Computed values

half-Heusler AlLiGe / DFT-LDA / lowest optical phonon at the zone centre (negative if imaginary) 299.2 cm⁻¹
niobium(IV) selenide (NbSe2), ultrathin sheet, biaxially strained in plane by +0.75% / GGA-PBE / lowest optical phonon at the zone centre (negative if imaginary) 122.8 cm⁻¹
Ge3Si (space group P-6m2, hexagonal), +1.5% axial strain in the [0001] direction / r²SCAN / lowest optical phonon at the zone centre (negative if imaginary) 52.00 cm⁻¹
titanium(IV) oxide (TiO2) (space group P3221, trigonal), biaxially strained by -0.8% in the (0001) plane / PW91 / lowest optical phonon at the zone centre (negative if imaginary) -56.23 cm⁻¹
titanium orthosilicate (TiSiO4) (space group Cmmm, orthorhombic), biaxially strained by -0.75% in the (001) plane / GGA-PBEsol / lowest optical phonon at the zone centre (negative if imaginary) 110.3 cm⁻¹
Cd3Pd (space group Pm-3m, cubic) / PET-OMAD-S (machine-learned potential) / lowest optical phonon at the zone centre (negative if imaginary) 106.7 cm⁻¹
willemite-II trisilicon tetranitride, biaxially strained by -1% in the (001) plane / GGA-PBEsol / lowest optical phonon at the zone centre (negative if imaginary) 270.2 cm⁻¹ / mean electronic relative permittivity 4.721 / long-wavelength refractive index (mean over directions) 2.173 / birefringence (extraordinary less ordinary index) 0.007 [lab value: unstrained Si3N4 (amorphous): electronic permittivity = 3.8, refractive index = 2.05 (infrared)]
GeSi3O8 (space group Immm, orthorhombic), biaxially strained by -1.5% in the (001) plane / GGA-PBEsol / lowest optical phonon at the zone centre (negative if imaginary) 186.7 cm⁻¹ / mean electronic relative permittivity 3.604 / long-wavelength refractive index (mean over directions) 1.898
Sc3GaAlN5 (space group Cm) / MACE-MPA-0 (machine-learned potential) / lowest optical phonon at the zone centre (negative if imaginary) 111.0 cm⁻¹
iron monoselenide (FeSe), ultrathin sheet, biaxially strained in plane by +1.6% / PET-OMat-S (machine-learned potential) / lowest optical phonon at the zone centre (negative if imaginary) 125.0 cm⁻¹
In2PAs (space group R3m, rhombohedral) / GGA-PBE / lowest optical phonon at the zone centre (negative if imaginary) 47.46 cm⁻¹
Al2GaIn2Sb5 (space group Cm, monoclinic) / PET-OMAD-S (machine-learned potential) / lowest optical phonon at the zone centre (negative if imaginary) 39.20 cm⁻¹